Simulation summary

[PET-OMat-S (machine-learned potential)] trigonal HfN3TiZr (P3m1): lowest optical-branch frequency at the BZ center (negative for an imaginary mode) = 118.3 cm^-1
[GGA-PBEsol] ceria (ceric oxide): lowest optical-branch frequency at the BZ center (negative for an imaginary mode) = 283.3 cm^-1
[r²SCAN] tetragonal As3RbZn4 (P4/mmm), +0.75% biaxial strain in the (001) plane (remark: doubtful: the k-mesh, or the interpolation on it, may be too coarse): lowest optical-branch frequency at the BZ center (negative for an imaginary mode) = -67.07 cm^-1
[SevenNet-l3i5 (machine-learned potential)] rhombohedral Br3Cs2I3S (R3m): lowest optical-branch frequency at the BZ center (negative for an imaginary mode) = 17.98 cm^-1
[PET-MAD-S 1.6 (machine-learned potential)] AgCuPdSb (F-43m), on the lattice of AgCuPdAl: lowest optical-branch frequency at the BZ center (negative for an imaginary mode) = 143.1 cm^-1
[MACE-MPA-0 (machine-learned potential)] NaAuTe (P63/mmc), -1% uniaxial strain along [0001]: lowest optical-branch frequency at the BZ center (negative for an imaginary mode) = 15.40 cm^-1
[MACE-MPA-0 (machine-learned potential)] γ-titanium monoaluminide (P4/mmm), +2% uniaxial strain along [100], other dimensions held: lowest optical-branch frequency at the BZ center (negative for an imaginary mode) = 220.6 cm^-1
[SevenNet-0+D3(BJ) (machine-learned potential)] plumbous oxide, 2D slab, +1% uniaxial strain along a shortest lattice vector: lowest optical-branch frequency at the BZ center (negative for an imaginary mode) = -25.50 cm^-1
[SevenNet-l3i5 (machine-learned potential)] tetragonal ordered Zr0.5Ti0.5O2 (I-4m2), +0.5% uniaxial strain along [110]: lowest optical-branch frequency at the BZ center (negative for an imaginary mode) = -167.7 cm^-1
[LDA] trigonal HfSSe (P3m1), -3% biaxial strain in the (0001) plane: lowest optical-branch frequency at the BZ center (negative for an imaginary mode) = 117.9 cm^-1
[PET-MAD-S 1.6 (machine-learned potential)] B1 lithium chloride, +2% uniaxial strain along [111]: lowest optical-branch frequency at the BZ center (negative for an imaginary mode) = 180.4 cm^-1
[PET-OMAD-S (machine-learned potential)] hexagonal ordered Sc0.875Ga0.125N (P-6m2): lowest optical-branch frequency at the BZ center (negative for an imaginary mode) = 100.1 cm^-1